Simulation summary

orthorhombic Ge₆SiSn (Amm2, no. 38)
functional: DFT-r2SCAN
lattice parameter a: 4.077 Å
length of lattice vector b: 8.146 Å
length of lattice vector c: 11.53 Å

Bi2Sb3GaTe9 (Cm), sheet, 2 layers
functional: N12
computed lowest direct bandgap: 0.370 eV

tetragonal Fe₂B (diiron boride) (I4/mcm, no. 140), Pt substituting for Fe (Pt_Fe), 1-in-16 replacement
functional: DFT-HSE06
DOS within ~0.4 eV of EF: 0.299 states/eV per atom
electron spin polarization in an energy window around EF: -20.68 %
total magnetization of the cell: 40.84 μB
max. atomic spin moment ms: 3.042 μB

ζ-Fe2N-type ditungsten carbide, Si substituting for C (Si_C), 1-in-8 replacement
functional: DFT-r2SCAN
lattice parameter a: 4.803 Å
length of lattice vector b: 6.060 Å
length of lattice vector c: 5.322 Å
average distance from the dopant site to its 6 nearest neighbors: 2.422 Å
change in cell volume per atom: 3.782 %

hexagonal CuPt₂ (P6₃/mmc, no. 194)
functional: DFT-r2SCAN
average volume per atom: 14 Å³ per atom

cubic H₈NpY₃ (Pm-3m, no. 221)
functional: DFT (LDA)
remark: not the ground state
average volume per atom: 11 Å³ per atom

triclinic AsNiTi₂ (P-1, no. 2), Pb substituting for As (Pb_As), 1-in-8 replacement
functional: r²SCAN+SOC
DOS within ~0.4 eV of EF: 0.814 states/eV per atom

Cu2ZrTe3 (C2/m)
functional: DFT-r2SCAN
lattice parameter a: 20.55 Å
length of lattice vector b: 4.092 Å
length of lattice vector c: 7.358 Å
crystallographic density Dx: 6.535 g cm⁻³
mean nearest-neighbour distance: 2.621 Å
lattice parameter β (conventional cell): 99.09 °

monoclinic At₂Mn (C2/m, no. 12), neutral Mn antisite on the At site (Mn_At), supercell of 36 atoms, under manganese-rich conditions
functional: mBEEF
remark: doubtful: it includes the strain energy of another functional's geometry
ΔEf: 3.0 eV

monoclinic Al₂S₂Se (C2/m, no. 12)
functional: DFT (LDA)
CBM effective mass: 0.63 m0

rhombohedral CNTiZr (R3m, no. 160), O substituting for N (O_N), 1-in-7 replacement
functional: SevenNet-0 (machine-learned potential)
substitutional energy: -2.0 eV

tetragonal AgSn (I4/m, no. 87)
functional: DFT-r2SCAN
lattice parameter a: 10.71 Å
length of lattice vector c: 3.147 Å
crystallographic density Dx: 8.345 g cm⁻³
mean nearest-neighbour distance: 2.885 Å
shortest interatomic distance: 2.859 Å